Simulation summary

| compound | space group | system | theory | result |
|---|---|---|---|---|
| rhombohedral SnCdTe2 | R3m, No. 160 | - | PBE+D3(BJ) | cell parameter a 4.414 Å; lattice parameter c 24.81 Å; calculated density 5.788 g/cm³; mean nearest-neighbor separation 2.841 Å; distance from tin to the closest atom in its first coordination shell 2.864 Å; longest center-to-vertex distance in the Sn coordination polyhedron 2.962 Å |
| hexagonal titanium monoselenide (TiSe) | P63/mmc, No. 194 | fixed TiTe cell | LDA | theoretical Eg 0.00 eV |
| tetragonal FeCo2Mn | P4mm, No. 99 | - | SevenNet-0 (machine-learned potential) | formation energy from the elements -0.01 eV/atom |
| orthorhombic MnGeO4 | Cmmm, No. 65 | +1% isotropic strain within the (001) plane | GGA-PBE | total magnetic moment per atom 0.00 Bohr magnetons per atom |
| trigonal B2NAs | P3m1, No. 156 | fixed B2NP cell | PET-OMat-S (machine-learned potential) | lowest q = 0 optical phonon frequency ν_opt (minus sign if imaginary) 143.2 1/cm |
| trigonal Ge2Si | P3m1, No. 156 | +1% uniaxial deformation along [11-20] | r²SCAN | strain energy 0.991 meV per atom; uniaxial normal stress (compression negative) 1.598 GPa |
| orthorhombic ordered Si0.125Ge0.875 | Pmm2, No. 25 | - | GGA-PBE | average volume per atom 23.5 Å³ per atom |
| Al3As2Sb | I-4m2 | - | HSEsol | theoretical direct band gap 1.811 eV |